Calculated properties

DFT (r2SCAN) gives orthorhombic antipolar ZrO<sub>2</sub> (space group No. 61, Pbca) containing scandium on 6.25% and molybdenum on 3.12% of its cation sites (stress-free, one quasi-random Zr29Sc2MoO64 cell) (remark: not checked against measurements) a shortest lattice parameter of the pseudocubic cell of 5.034 angstrom, a pseudocubic lattice parameter b<sub>pc</sub>, with a<sub>pc</sub> ≤ b<sub>pc</sub> ≤ c<sub>pc</sub> of 5.090 angstrom and a long-axis lattice parameter of the pseudocubic cell of 5.258 angstrom.
TASK on r2SCAN+rVV10 geometries gives (001)-oriented polar orthorhombic Hf<sub>0.5</sub>Zr<sub>0.5</sub>O<sub>2</sub> (space group Pca2_1) between short-circuited tantalum-terminated TaN(111) electrodes (8 cation planes thick, ordered alloy, rock-salt TaN strained to fit the film, abrupt single-domain model, polarization counted from cubic fluorite, with 1 O added for each outermost cation at its top interface, polarized toward the top interface) (remark: the same calculation in HSE06 missed its lab check; an electrode reconstructed) an n-type Schottky barrier with polarisation pointing away from the interface of 1.30 eV, an electron barrier Φ<sub>e</sub> at the interface with positive bound polarization charge of 0.83 eV, a p-type Schottky barrier with polarisation pointing away from the interface of 4.06 eV and a hole barrier height for polarization directed toward the interface of 4.52 eV.
rev-vdW-DF2 predicts that isopropanol on bare nickel(111) (coverage 1.20 per nm², intact) has a minimum O-Ni distance between adsorbate O and surface Ni of 2.10 angstrom.
r2SCAN+rVV10//rev-vdW-DF2 gives extra I atom on RhAl(110) (Al/Rh termination) at a pre-existing I coverage of 4.9 nm⁻² (1.01 nm² cell) (remark: the same calculation in rev-vdW-DF2 missed its lab check on clean surfaces) a surface binding energy of the adsorbate, E<sub>b</sub> (negative if bound) of -2.20 eV and a change in E<sub>ads</sub> with respect to the pristine surface (positive = less strongly bound) of 1.08 eV.
r2SCAN+rVV10 gives the Ba<sub>4</sub>Ti<sub>3</sub>O<sub>10</sub> member of the Ruddlesden-Popper homologous series ((001) film at -2% biaxial strain, space group Fmm2) (remark: not checked against measurements) an average distance from Ba to its bonded neighbors of 2.788 angstrom, a shortest Ba–ligand distance of 2.749 angstrom, an effective coordination number of Ba of 10.5, a Δr<sub>max</sub>(Ba) from the ideal site of 0.05 angstrom, an average distance from Ti to its bonded neighbors of 1.975 angstrom and a shortest Ti–ligand distance of 1.914 angstrom.
ωB97M-V/SMD//B3LYP-D4 predicts that the intermediate in the aqueous cleavage of the Si-Br bond of Si(SiH3)3-Br (a cluster model of silicon after a halogen's etch) by HF2⁻ (2 further explicit waters, etchant at 1 mol/L, associative path; at this point: adduct) has a Si-Br Wiberg bond order (bond to the leaving group) of 0.24, an intrinsic atomic orbital (IAO) charge on the Si center of 0.45 e, a leaving-bromine IAO charge of -0.70 e and a WBI(Si–F, new bond) of 0.46.
rev-vdW-DF2 gives the reaction Ir(cod)(Cp)* → Ir(Cp)* + cod* on Ir(211) precovered with 7.7 O per nm² (1.82 nm² cell, cod: 1,5-cyclooctadiene) (remark: this method missed its lab check on clean surfaces' barriers) an E<sub>TS</sub> − E<sub>IS</sub>, with the adsorbed reactant as initial state of 1.73 eV.
r2SCAN + T-matrix and Boltzmann transport predicts that the point defect Rh<sub>Ge</sub> in zinc-blende GeSi (ordered model, neutral, 1 unpaired electron, 1e20 defects/cm³) (remark: this method missed its lab check; leaves out scattering by the defect's spin or reorientation; rough, as its electronic state depends on the k-points; the real, disordered material conducts heat much less well) has an average phonon-defect scattering rate at 0.5 THz due to force-constant changes only of 0.26 ns⁻¹, an average phonon-defect scattering rate at 1 THz due to force-constant changes only of 8.0 ns⁻¹, an average phonon-defect scattering rate at 1.5 THz due to force-constant changes only of 260 ns⁻¹, an average phonon-defect scattering rate at 2 THz due to force-constant changes only of 120 ns⁻¹, an average phonon-defect scattering rate at 3 THz due to force-constant changes only of 59 ns⁻¹ and an average phonon-defect scattering rate at 4 THz due to force-constant changes only of 64 ns⁻¹.
harmonic transition-state theory on optB88-vdW//rev-vdW-DF2 predicts that SiH<sub>4</sub>* → SiH<sub>3</sub>* + H* (MnP-type RhSi(011), b < a < c, Si-terminated, precovered with 15.2 Si nm⁻²) (1.58 nm² cell) (remark: the same calculation in rev-vdW-DF2 missed its lab check on clean surfaces' barriers) has a 200 °C forward rate constant, log10(k/s⁻¹) of 3.3, a 300 °C forward rate constant, log10(k/s⁻¹) of 4.6, a 400 °C forward rate constant, log10(k/s⁻¹) of 5.5, a log10 of the reverse rate constant in s⁻¹ at 300 °C, per site at unit coverages of -1.6 and a log10 of the reaction probability per gas-surface collision at 300 °C of -6.3.
r2SCAN+rVV10 on rescaled rev-vdW-DF2 geometries predicts that Sc-substituted Rh(100) (one host atom replaced in the top layer) (remark: the same calculation in rev-vdW-DF2 missed its lab check on pure metals) has a formation energy of substitutional Sc on the Rh site (referenced to the elemental solids) of -2.89 eV and a solute segregation energy (zero at the corresponding site 3.7 Å deep, negative where this site is more stable) of -0.90 eV.
ωB97M-V/C-PCM//B3LYP-D4 gives the aqueous cleavage of the Ti-O bond of Ti(OH)3-OTi(OH)3 (a cluster model of TiO2) by water (2 further explicit waters, in pure water, hydrolysis) (remark: this method missed its lab check; the change with temperature is unreliable; the metal has fewer neighbors than in many solids, so may react far more easily than its film; the metal may hold too few waters; ωB97M-V's barriers on metals are below measured ones; forms with a further bridge, which can be much lower, were left out) a log10 of the reaction rate per bond in 1/s from the Eyring equation for pure water at 80 °C of 6.6 and a log10 of the reaction rate per bond in 1/s from the Eyring equation for pure water at 160 °C of 6.0.
LAK on r2SCAN geometries predicts that an O atom (bonded to 3 In and 1 Zn at 2.02 to 2.19 Å) in indium zinc oxide (amorphous, 2 In per 1 Zn) (defect-free, quenched sample 6) (remark: such values missed their lab check; a learned potential made the glass; the sign means little, as η is near 1) has a nuclear quadrupole coupling constant C_Q of ¹⁷O of -1.59 MHz.
PBEsol on HSE06 geometries gives the point defect Be<sub>Si</sub> in zinc-blende SiC (3C polytype, charge 0, spin 1, about C2v symmetry, nucleus: C with 1 Be at 1.79 Å and 3 Si at 1.86 to 1.87 Å, 3.16 Å from the atom with the most spin, mean of 2 alike) a ¹³C Fermi contact term a of 6.18 MHz, a dipolar part of the ¹³C hyperfine interaction, (A∥ − A<sub>iso</sub>)/2 of 4.03 MHz and a Voronoi atomic spin population ρ of 0.114 electrons.
DD-PBE0 on HSE06 geometries predicts that C<sub>N</sub>–C<sub>N</sub> in wurtzite AlN (P6<sub>3</sub>mc, No. 186) (charge +1, spin 1/2, about Cs symmetry, nucleus: C with 1 C at 1.61 Å and 4 Al at 1.87 to 2.30 Å, part of the defect and with the most spin, mean of 2 alike) (remark: this charge is never the stable one) has a ¹³C Fermi contact term a of 14.6 MHz, a dipolar part of the ¹³C hyperfine interaction, (A∥ − A<sub>iso</sub>)/2 of 30.8 MHz and a Voronoi atomic spin population ρ of 0.318 electrons.
PBEsol on HSE06 geometries gives Hf<sub>Zr</sub>–Ti<sub>Zr</sub> in monoclinic ZrO<sub>2</sub> (charge -1, spin 1/2, about C1 symmetry, nucleus: O with 1 Hf at 2.12 Å, 1 Ti at 2.18 Å and 2 Zr at 2.23 Å, 2.18 Å from the atom with the most spin) a Fermi contact hyperfine coupling a<sub>iso</sub> of ¹⁷O of 2.04 MHz, an anisotropic part b of the ¹⁷O hyperfine interaction (A∥ = a<sub>iso</sub> + 2b) of -2.42 MHz, a quadrupolar coupling constant χ of oxygen-17 of 0.72 MHz and a Voronoi atomic spin population ρ of 0.018 electrons.
rev-vdW-DF2 with HSE06 band edges gives the point defect Si<sub>Ti</sub> in rhombohedral TiBaO<sub>3</sub> (with the pure elements as reservoirs) (remark: not checked against measurements) a defect formation energy E^f for a mid-gap Fermi level of 2.72 eV and a lowest-formation-energy charge state at midgap of 0.00 e.
rev-vdW-DF2 gives adsorbed Ru(CO)<sub>5</sub> on Ru(0001) with preadsorbed CO at 3.8 per nm² (1.59 nm² cell) (remark: a ligand is bound by another atom than usual; it may split as it lands) a total net Bader charge summed over the adsorbate atoms of -1.27 e, a ΔWF on adsorption of 0.15 eV and a highest-frequency harmonic mode of the adsorbate of 2032 cm⁻¹.
binary-encounter-Bethe (BEB) theory on G0W0 levels//ωB97X-D3(BJ) predicts that gaseous InH(OMe)2 (name: hydridodimethoxoindium) (remark: not checked against measurements) has a ⟨σ<sub>ion</sub> v⟩ for Maxwellian electrons at kT_e = 2 eV of 3.3e-16 m³/s, a ⟨σ<sub>ion</sub> v⟩ for Maxwellian electrons at kT_e = 3 eV of 2.7e-15 m³/s, a ⟨σ<sub>ion</sub> v⟩ for Maxwellian electrons at kT_e = 5 eV of 1.8e-14 m³/s and a ⟨σ<sub>ion</sub> v⟩ for Maxwellian electrons at kT_e = 10 eV of 9.5e-14 m³/s.
r2SCAN on HSE06 geometries gives Al on Hf's site next to Ti on Hf's site in HfO2 (Pca21) (charge 0, spin 1/2, about C1 symmetry, nucleus: O with 1 Al at 2.01 Å, 2 Hf at 2.05 to 2.17 Å and 1 O at 2.26 Å, 2.26 Å from the atom with the most spin) (remark: a lower, rearranged state exists; the electron may be partly the host's own) a quadrupolar coupling constant χ of oxygen-17 of -2.92 MHz and a Voronoi atomic spin population ρ of 0.248 electrons.
DFT-PBEsol predicts that Ru at the coincidence boundary between Mo (110) and hexagonal wurtzite AlN (000-1) terminated by N (one solute atom per 0.84 nm², matched at 6:5 surface cells, rotated by 19.5°, AlN strained by 1.4% and -0.6%) (remark: the same calculation in r2SCAN missed its lab check; an idealized interface, with no sites tried inside the AlN) has a solute-induced change in the work of separation per solute atom in the Rice-Wang model, solute on the Mo side after fracture (negative = embrittling) of 0.00 eV.
binary-encounter-Bethe (BEB) theory on G0W0 levels//ωB97X-D3(BJ) predicts that gaseous MoCl5(NMe3) (name: pentachloro(trimethylamine)molybdenum) (remark: not checked against measurements) has a total EI cross section (10 eV) of 0.0629 Å², a total EI cross section (12 eV) of 1.16 Å², a total EI cross section (15 eV) of 5.28 Å², a total EI cross section (20 eV) of 13.4 Å², a total EI cross section (30 eV) of 24.4 Å² and a total EI cross section (50 eV) of 32.9 Å².
HSE06 ΔSCF on r2SCAN+rVV10 geometries predicts that a surface O atom (bonded to 3 La, and to In of the adsorbate; 0.8 Å below the adsorbate-free surface's top heavy atom) beside the adsorbed product of the step O-H* + InMe3 → O-InMe2* + CH4 on hydroxyl-terminated hexagonal La<sub>2</sub>O<sub>3</sub>(0001) with a surface OH density of 10.0 nm⁻² (coverage 0.83 per nm²) (remark: its lab check passed, but had no case like this; one of several forms of this termination; the surface is metastable, as it has a lower form; the product may have lower forms; a little less sure, as it converged slowly) has an O 1s binding energy (referenced to the vacuum level of the adsorbate-free surface, calibrated to one measured line) of 532.60 eV.
LAK on r2SCAN geometries predicts that an In atom (bonded to 6 O at 2.11 to 2.25 Å) in indium gallium oxide (amorphous, 3 In per 1 Ga) (defect-free, quenched sample 6) (remark: such values missed their lab check, which had only other elements; a learned potential made the glass) has a C_Q (e²qQ/h) of ¹¹⁵In of 146 MHz.
PBEsol on HSE06 geometries predicts that Al<sub>B</sub>–B<sub>N</sub> in h-BN (P6<sub>3</sub>/mmc, No. 194) (at the measured lattice, charge +1, spin 1/2, about Cs symmetry, nucleus: Al with 3 N at 1.77 to 1.99 Å, part of the defect, 2.19 Å from the atom with the most spin) has a Voronoi atomic spin population ρ of 0.115 electrons.
ωB97M-V/SMD//B3LYP-D4 predicts that the cleavage of the Ge–O bond by aqueous OH⁻ in the Ge(OH)<sub>3</sub>-OGe(OH)<sub>3</sub> cluster model of GeO<sub>2</sub> (2 further explicit waters, etchant at 1 mol/L, associative path) (remark: this method missed its lab check) has a reactant-complex free energy at 25 °C, referenced to the free reactants of -34.4 kJ/mol, a relative Gibbs energy of TS1 (Ge-O bond forming and H transfer, 25 °C, separated reactants taken as zero) of -17.6 kJ/mol, a ΔG of the adduct intermediate with respect to the separate reactants at 25 °C of -44.2 kJ/mol, a ΔG‡(TS2) with respect to the separated reactants for Ge–O bond scission at 25 °C of -11.0 kJ/mol and a G(product complex) − G(separated reactants) at 25 °C of -28.3 kJ/mol.
rev-vdW-DF2 gives Pt(111) with adsorbed PtF<sub>2</sub> a zero-point energy change on adsorption (ΔZPE) of 0.02 eV, a total net Bader charge summed over the adsorbate atoms of -0.52 e, an adsorption-induced work function shift Δφ for a surface area of 1.29 nm² per adsorbate of 0.02 eV and a highest-frequency harmonic mode of the adsorbate of 493 cm⁻¹.
DFT (r2SCAN) gives antipolar orthorhombic Pbca HfO<sub>2</sub> with a cerium cation fraction of 6.25% (clamped to the polar phase's (001) plane at +1% biaxial strain, in its own lowest orientation, one quasi-random Hf30Ce2O64 cell) (remark: not checked against measurements) a shortest lattice parameter of the pseudocubic cell of 5.000 angstrom, a pseudocubic lattice parameter b<sub>pc</sub>, with a<sub>pc</sub> ≤ b<sub>pc</sub> ≤ c<sub>pc</sub> of 5.109 angstrom and a long-axis lattice parameter of the pseudocubic cell of 5.321 angstrom.
DFT-PBEsol predicts that ordered Mn-for-Ga substitution (1 per 8 Ga sites) in GaAs (F-43m, No. 216) (neutral Ga7MnAs8 cell of symmetry F-43m, in tension along [111], other stresses relaxed) (remark: not checked against measurements; earlier instabilities weren't tested) has an ideal tensile strength (first maximum of the true stress) of 12.7 GPa, an engineering tensile strain at peak stress of 17.5 % and an ideal tensile strength change (σ<sub>alloy</sub> − σ<sub>host</sub>)/σ<sub>host</sub> of -1.0 %.
DFT (r2SCAN) predicts that a Si dangling bond (backed by two Si and one Ge, a centre of the Pb family) near the interface of SiO<sub>2</sub> on strained Si<sub>0.5</sub>Ge<sub>0.5</sub>(001), lattice-matched in-plane to Si (0.9 Å into the Si0.5Ge0.5 from interface 1, total charge 0, reaction: Si• + HCl → Si-Cl + H) (remark: one path at one site in one model; not checked against measurements) has an E(separated products) − E(separated reactants) of 0.65 eV.
harmonic transition-state theory on r2SCAN+rVV10//rev-vdW-DF2 predicts that the reaction Hf(HBr)N* → HfN* + HBr* on Hf/N-terminated HfN(100) (remark: the same calculation in rev-vdW-DF2 missed its lab check on barriers; freeing the products takes more than this barrier; a reactant or product has no intact minimum; further bonds break past the saddle) has a 200 °C forward rate constant, log10(k/s⁻¹) of 9.4, a 300 °C forward rate constant, log10(k/s⁻¹) of 10.0 and a 400 °C forward rate constant, log10(k/s⁻¹) of 10.4.
r2SCAN+rVV10 predicts that polar orthorhombic (Pca21) ZrO2 with La on 12.5% of the cation sites and compensating vacancies on 3.12% of the O sites (clamped to the polar phase's (001) plane at +2% biaxial strain, in its own lowest orientation, one quasi-random Zr28La4O62 cell) (remark: the best-oriented polar phase is strongly distorted) has an effective coordination number of La of 7.3, a mean bond length at La sites of 2.447 angstrom, an effective coordination number of Zr of 6.3, a mean bond length at Zr sites of 2.146 angstrom, an effective coordination number of O of 3.2 and a mean bond length at O sites of 2.162 angstrom.
optB88-vdW//rev-vdW-DF2 gives HCl* dissociation into Cl* and H* on N-precovered, Si-terminated tetragonal WSi<sub>2</sub>(112) (7.2 N/nm²) (1.24 nm² cell) (remark: not checked against measurements; the surface itself rearranges; an adsorbed state may be short-lived) an energy change of the surface reaction, each species adsorbed on its own of -1.90 eV.